First-principles data

[DFT (r2SCAN)] InPt2La2 (P4/mbm): average volume per atom = 24.8 Å3/atom
[DFT (r2SCAN)] BaSn2O3 (Pca21), N substituting for O (site 2 of 3), 1 in 12: unit-cell edge length a = 9.547 angstrom, unit-cell edge length b = 8.756 angstrom, cell length c = 5.842 angstrom, mean distance between the dopant and its 2 nearest neighbours = 2.059 angstrom, lattice volume change on a per-atom basis = -0.319 %
[hybrid DFT (HSE06)] TiSi2C3 (P3m1) (remark: doubtful: it includes the strain energy of another functional's geometry): ΔEf = -0.21 eV/atom
[hybrid DFT (HSE06)] Pd7Nb (I4/mmm) (remark: doubtful: it includes the strain energy of another functional's geometry): ΔEf = -0.39 eV/atom
[hybrid DFT (HSE06)] Cu2Au3 (C2/m), (001) facet, 13.4 Å thick: E_vac − EF = 4.76 eV
[evGW0@PBEsol] Sb2OS2 (Cmc21): theoretical energy band gap = 1.01 eV
[PET-OMat-S (machine-learned potential)] nickel germanide (P4/nmm), (001) facet, 9.6 Å thick: surface energy = 1.00 J m⁻²
[hybrid DFT (HSE06)] SnPd8Pt2 (C2/m), (001) facet, 11.9 Å thick: E_vac − EF = 5.03 eV